Calculated properties

Task: estimate the rVV10 result for a 2D sheet of BSe (Fmm2) (1L).
Answer: me* 0.33 mₑ

Task: estimate the DFT (r2SCAN) result for Ga3Al2As2P3 (F222).
Answer: me* 0.34 mₑ

Q: What does AM05+U give for Au3VSe4 (P-43m)?
A: The me* is 0.62 mₑ.

Q: What does rVV10 give for HgPtCl6 (C2/m)?
A: The me* is 1.24 mₑ.

Q: What does DFT-PBEsol give for Ti4Fe3RuAl8 intermetallic (P-43m)?
A: The me* is 3.30 mₑ.

Task: estimate the DFT (LDA) result for strontium calcium oxide (SrCaO4) (C2/m).
Answer: me* 0.70 mₑ

Q: What does TASK give for In2SbAsS6Se2 (P1)?
A: The me* is 1.36 mₑ.

Task: estimate the r2SCAN+rVV10 result for a sheet of SnPtSe4 (C2/m) (2 layers).
Answer: me* 0.44 mₑ

Q: What does mTASK give for Si3CO8 (C2)?
A: The me* is 0.64 mₑ.

Q: What does r2SCAN+rVV10 give for Ta3Mn3Co3AlGa2 (Imm2) (remark: doubtful: the gap is so narrow that the bands may be inverted)?
A: The me* is 1.27 mₑ.

Task: estimate the DFT-PBEsol result for calcium hafnium tin nitride (Ca3HfSn2N6) (C2/m).
Answer: me* 0.23 mₑ

Q: What does DFT (r2SCAN) give for YScCu2O2Te2 (P4mm)?
A: The me* is 1.21 mₑ.

Q: What does DFT (LDA) give for Rb2TeCl6 (I4/m)?
A: The me* is 0.67 mₑ.

Task: estimate the DFT-PBEsol result for cesium potassium sulfide (CsKS) (Pnma).
Answer: me* 0.29 mₑ

Q: What does DFT (LDA) give for a 2D sheet of Ga2TeSe (P63mc) (2 ML)?
A: The me* is 0.14 mₑ.

Task: estimate the DFT-PBEsol result for Na3Sr2CaSb2Bi (Amm2).
Answer: me* 0.10 mₑ

Task: estimate the r2SCAN+D3(BJ) result for P8Se11S (P1).
Answer: me* 0.99 mₑ

Task: estimate the r2SCAN+D3(BJ) result for a 2D sheet of calcium mercury bromide (Ca2HgBr6) (C2/m) (3 ML).
Answer: me* 0.51 mₑ

Q: What does HSE12 give for a 2D sheet of SbTeBr (P3m1) (2 ML)?
A: The me* is 0.19 mₑ.

Q: What does DFT (r2SCAN) give for Sr2ScBiO6 (R-3)?
A: The me* is 0.63 mₑ.

Q: What does MS0 give for CuAlSeTe (Cc)?
A: The me* is 0.14 mₑ.

Task: estimate the DFT-PBEsol result for Cs6BiSbTe6 (R3m).
Answer: me* 0.43 mₑ

Q: What does DFT-PBEsol give for Cs2PbGe2Te4 (C2/m) (remark: doubtful)?
A: The me* is 0.22 mₑ.

Task: estimate the DFT (r2SCAN) result for SrMgP2O7 (C2).
Answer: me* 0.48 mₑ